Simulation summary

formula & symmetry & system & method & remark & substitution energy [eV] \\
\hline
chlorargyrite (AgCl) & - & S(Cl) center, 1 in 16 & PBE & - & 1.2 \\
InSc2N3 & P-3m1 & C(N) center (next to 3 In and 3 Sc), 1 in 12 & MACE-MPA-0 (machine-learned potential) & - & 2.6 \\
Mg2GeHfO6 & R3 & Ga(Hf) center, 1 in 4 & r2SCAN+D3(BJ)-ATM & doubtful: it includes the strain energy of another functional's geometry & 7.1 \\
In4AsP3 & P-43m & Si substituting for P, 1 in 12 & r2SCAN & doubtful & 1.8 \\
NbZr3Hf2N6 & P3m1 & W(Nb) center, 1 in 4 & r2SCAN & doubtful: it includes the strain energy of another functional's geometry & 2.6 \\
HgSiN2 & R3m & In(Si) center, 1 in 7 & PBE+D3 & doubtful: it includes the strain energy of another functional's geometry & 1.0 \\
Mg3Ca & Fm-3m & Zn(Mg) center (next to 8 Mg), 1 in 24 & PBEsol & - & 0.2 \\
Sc2InGaO6 & R3 & Sn substituting for Ga, 1 in 4 & LDA & doubtful: it includes the strain energy of another functional's geometry & 2.5 \\
SnSiS2Se2 & C2 & Bi substituting for Si, under +3% of biaxial strain in the (001) plane ({110} on the underlying tetragonal axes), 1 in 5 & SevenNet-0 (machine-learned potential) & - & 1.8 \\
SnSiC2 & P3m1 & In substituting for Sn (site 2 of 3), 1 in 9 & SevenNet-0 (machine-learned potential) & - & 0.8 \\
ZrAl3 & C2/m & Ta substituting for Zr, 1 in 8 & SevenNet-0 (machine-learned potential) & - & 0.6 \\
NbFeO4 & Cmmm & N(O) center (next to 1 Fe and 2 Nb), 1 in 24 & PBEsol & doubtful: it includes the strain energy of another functional's geometry & 3.8 \\